HISS gives an interstitial O2 molecule in 1:1:4 amorphous In-Ga-Zn oxide (ratio In:Ga:Zn) (remark: a learned potential made the glass; not checked against measurements, and a related check on crystals missed) a standard deviation among sites neighboring voids of the 0/-2 charge-state transition level of 0.15 eV, a standard deviation among sites neighboring voids of the 0/-1 charge-state transition level of 0.21 eV and a standard deviation among sites neighboring voids of the -1/-2 charge-state transition level of 0.30 eV. HSE06 predicts that an interstitial O2 molecule in 10:1:1 amorphous In-Ga-Zn oxide (ratio In:Ga:Zn) (remark: a learned potential made the glass; not checked against measurements, and a related check on crystals missed) has a standard deviation among sites neighboring voids of the 0/-2 charge-state transition level of 0.18 eV, a standard deviation among sites neighboring voids of the 0/-1 charge-state transition level of 0.18 eV and a standard deviation among sites neighboring voids of the -1/-2 charge-state transition level of 0.33 eV. HSE06 gives an interstitial O2 molecule in amorphous In-Zn oxide (In:Zn = 1:3) (remark: a learned potential made the glass; not checked against measurements, and a related check on crystals missed) a standard deviation among sites neighboring voids of the 0/-2 charge-state transition level of 0.18 eV, a standard deviation among sites neighboring voids of the 0/-1 charge-state transition level of 0.35 eV and a standard deviation among sites neighboring voids of the -1/-2 charge-state transition level of 0.14 eV. r2SCAN gives interstitial molecular O2 in amorphous In2O3 (remark: a learned potential made the glass; not checked against measurements, and a related check on crystals missed) a standard deviation among sites neighboring voids of the 0/-2 charge-state transition level of 0.27 eV, a standard deviation among sites neighboring voids of the 0/-1 charge-state transition level of 0.48 eV and a standard deviation among sites neighboring voids of the -1/-2 charge-state transition level of 0.19 eV. HISS gives an interstitial O2 molecule in 2:1:3 amorphous In-Ga-Zn oxide (ratio In:Ga:Zn) (remark: a learned potential made the glass; not checked against measurements, and a related check on crystals missed) a standard deviation among sites neighboring voids of the 0/-2 charge-state transition level of 0.28 eV, a standard deviation among sites neighboring voids of the 0/-1 charge-state transition level of 0.33 eV and a standard deviation among sites neighboring voids of the -1/-2 charge-state transition level of 0.43 eV. DD-PBE0 predicts that the O2 interstitial in melt-quenched amorphous InGaZnO4 (quench rate: 270 K/ps) (remark: a learned potential made the glass; not checked against measurements, and a related check on crystals missed) has a standard deviation among sites neighboring voids of the 0/-2 charge-state transition level of 0.21 eV, a standard deviation among sites neighboring voids of the 0/-1 charge-state transition level of 0.28 eV and a standard deviation among sites neighboring voids of the -1/-2 charge-state transition level of 0.29 eV. r2SCAN predicts that an interstitial O2 molecule in 4:1:1 amorphous In-Ga-Zn oxide (ratio In:Ga:Zn) (remark: a learned potential made the glass; not checked against measurements, and a related check on crystals missed) has a standard deviation among sites neighboring voids of the 0/-2 charge-state transition level of 0.19 eV, a standard deviation among sites neighboring voids of the 0/-1 charge-state transition level of 0.13 eV and a standard deviation among sites neighboring voids of the -1/-2 charge-state transition level of 0.36 eV. DD-PBE0 predicts that (O2)_i in a-InZnO (In:Zn = 1:1) (remark: a learned potential made the glass; not checked against measurements, and a related check on crystals missed) has a standard deviation among sites neighboring voids of the 0/-2 charge-state transition level of 0.32 eV and a standard deviation among sites neighboring voids of the -1/-2 charge-state transition level of 0.31 eV.